ωB97M-V//r2SCAN+rVV10 predicts that Ta(NtBu)(NEt2)3 adsorbed on Si(100)-(2×1), with one F on each dimer atom (molecular adsorbate, areal density 0.42 nm⁻²) (remark: not checked against measurements; at best metastable, as a reacted form is lower in r2SCAN+rVV10) has an adsorption energy E_ads (negative = exothermic) of -1.20 eV. rev-vdW-DF2 predicts that SiH₃CH₃/Si-terminated Mo₃Si(110) with an Br precoverage of 7.4 nm⁻² (surface cell area 1.35 nm²) (remark: this method missed its lab check on clean surfaces) has an E_ads (negative if bound) of -0.23 eV.